DFT results

C-site Ni in 4H-silicon carbide (4H polytype, quasi-cubic (k) C site, charge +2, Ni relaxed off the site, like an interstitial beside a vacancy, no free-carrier scattering, 1e20 defects/cm³, averaged over directions) was studied in HSE06 (partly with r2SCAN force constants) + T-matrix and Boltzmann transport (remark: the same calculation in r2SCAN missed its lab check on dopants that give free carriers; the defect's scattering is probably a little low; from a small supercell, whose images affect the defect strongly), where its κL reduction at room temperature equals 70 % and its thermal resistivity increment ΔW (300 K) equals 4.9 m K/kW.

Within HSE06 (partly with r2SCAN force constants) + T-matrix and Boltzmann transport, an interstitial Fe atom in MgO (magnesium oxide) (charge +2, 4 unpaired electrons, no free-carrier scattering, 1e20 defects/cm³) (remark: the same calculation in r2SCAN missed its lab check on dopants that give free carriers; the defect's scattering is probably a little low; leaves out scattering by the defect's spin or reorientation) is found to have a κL reduction at room temperature of 43 % and a thermal resistivity increment ΔW (300 K) of 14 m K/kW.

Within PBEsol (partly with r2SCAN force constants) + T-matrix and Boltzmann transport, In-site La in InP (indium phosphide) (neutral, 1e20 defects/cm³) (remark: the same calculation in r2SCAN missed its lab check; from a small supercell, whose images affect the defect strongly) is found to have a κL reduction at room temperature of 68 % and a thermal resistivity increment ΔW (300 K) of 41 m K/kW.

N-site Cl in AlN (aluminum nitride) (charge +2, no free-carrier scattering, 1e20 defects/cm³, averaged over directions) was studied in r2SCAN + T-matrix and Boltzmann transport (remark: this method missed its lab check on dopants that give free carriers; the defect's scattering is probably a little low), where its κL reduction at room temperature equals 51 % and its thermal resistivity increment ΔW (300 K) equals 3.0 m K/kW.

Within r2SCAN + T-matrix and Boltzmann transport, P-site C in cubic boron phosphide (charge -1, no free-carrier scattering, 1e20 defects/cm³) (remark: this method missed its lab check on dopants that give free carriers) is found to have a κL reduction at room temperature of 23 % and a thermal resistivity increment ΔW (300 K) of 0.63 m K/kW.

Zn on Ga's site in zinc-blende GaP (space group F-43m) (charge -1, no free-carrier scattering, 1e20 defects/cm³) was studied in r2SCAN + T-matrix and Boltzmann transport (remark: this method missed its lab check on dopants that give free carriers; the defect's scattering is probably a little low), where its κL reduction at room temperature equals 11 % and its thermal resistivity increment ΔW (300 K) equals 1.2 m K/kW.

Zn on Ge's site in zinc-blende GeSi (space group F-43m) (ordered model, charge -2, no free-carrier scattering, 1e20 defects/cm³) was studied in PBEsol (partly with r2SCAN force constants) + T-matrix and Boltzmann transport (remark: the same calculation in r2SCAN missed its lab check on dopants that give free carriers; the real, disordered material conducts heat much less well), where its κL reduction at room temperature equals 31 % and its thermal resistivity increment ΔW (300 K) equals 4.1 m K/kW.

Within PBEsol (partly with r2SCAN force constants) + T-matrix and Boltzmann transport, the As vacancy in GaAs (gallium arsenide) (charge +1, no free-carrier scattering, 1e20 defects/cm³) (remark: the same calculation in r2SCAN missed its lab check on dopants that give free carriers; the defect's scattering is probably a little low; a lower structure may have been missed; this charge state may not be the stable one) is found to have a κL reduction at room temperature of 63 % and a thermal resistivity increment ΔW (300 K) of 47 m K/kW.

Within HSE06 (partly with r2SCAN force constants) + T-matrix and Boltzmann transport, an interstitial Fe atom in monoclinic hafnium oxide (charge +3, 3 unpaired electrons, no free-carrier scattering, 1e20 defects/cm³, averaged over directions) (remark: the same calculation in r2SCAN missed its lab check on dopants that give free carriers; the defect's scattering is probably a little low; leaves out scattering by the defect's spin or reorientation; the host's anharmonic force constants fit less well than usual) is found to have a κL reduction at room temperature of 21 % and a thermal resistivity increment ΔW (300 K) of 20 m K/kW.

Within PBEsol (partly with r2SCAN force constants) + T-matrix and Boltzmann transport, Na on Ga's site in beta-Ga2O3 (space group C2/m) (octahedral Ga site, charge -2, no free-carrier scattering, 1e20 defects/cm³, averaged over directions) (remark: the same calculation in r2SCAN missed its lab check on dopants that give free carriers; the defect's scattering is probably a little low; probably a little high, from the phonon mesh) is found to have a κL reduction at room temperature of 12 % and a thermal resistivity increment ΔW (300 K) of 7.9 m K/kW.

Within r2SCAN + T-matrix and Boltzmann transport, an interstitial Cu atom in cubic C (carbon) (space group Fd-3m) (charge +1, no free-carrier scattering, 1e20 defects/cm³) (remark: this method missed its lab check on dopants that give free carriers; may not be converged in the phonon mesh; rough, as a distortion around the defect is nearly unstable) is found to have a κL reduction at room temperature of 88 % and a thermal resistivity increment ΔW (300 K) of 3.1 m K/kW.

Within PBEsol (partly with r2SCAN force constants) + T-matrix and Boltzmann transport, Ta on Zn's site in ZnInGaO4 (space group R3m) (ordered model, charge +3, no free-carrier scattering, 1e20 defects/cm³, averaged over directions) (remark: the same calculation in r2SCAN missed its lab check on dopants that give free carriers; the defect's scattering is probably a little low; the real, disordered material conducts heat much less well; probably a little high, from the phonon mesh) is found to have a κL reduction at room temperature of 32 % and a thermal resistivity increment ΔW (300 K) of 20 m K/kW.

Within HSE06 (partly with r2SCAN force constants) + T-matrix and Boltzmann transport, an interstitial Al atom in c-indium oxide (charge +3, no free-carrier scattering, 1e20 defects/cm³) (remark: the same calculation in r2SCAN missed its lab check on dopants that give free carriers; the defect's scattering is probably a little low) is found to have a κL reduction at room temperature of 34 % and a thermal resistivity increment ΔW (300 K) of 40 m K/kW.

Rh on Si's site in diamond cubic Si (space group Fd-3m) (charge +1, no free-carrier scattering, 1e20 defects/cm³) was studied in PBEsol (partly with r2SCAN force constants) + T-matrix and Boltzmann transport (remark: the same calculation in r2SCAN missed its lab check on dopants that give free carriers; from a small supercell, whose images affect the defect strongly), where its κL reduction at room temperature equals 51 % and its thermal resistivity increment ΔW (300 K) equals 8.0 m K/kW.

Al-site Nb in α-alumina (charge +2, no free-carrier scattering, 1e20 defects/cm³, averaged over directions) was studied in PBEsol (partly with r2SCAN force constants) + T-matrix and Boltzmann transport (remark: the same calculation in r2SCAN missed its lab check on dopants that give free carriers; the defect's scattering is probably a little low; may not be converged in the phonon mesh), where its κL reduction at room temperature equals 28 % and its thermal resistivity increment ΔW (300 K) equals 11 m K/kW.

B-site Mg in cubic boron arsenide (charge -1, no free-carrier scattering, 1e20 defects/cm³) was studied in HSE06 (partly with r2SCAN force constants) + T-matrix and Boltzmann transport (remark: the same calculation in r2SCAN missed its lab check on dopants that give free carriers), where its κL reduction at room temperature equals 92 % and its thermal resistivity increment ΔW (300 K) equals 6.8 m K/kW.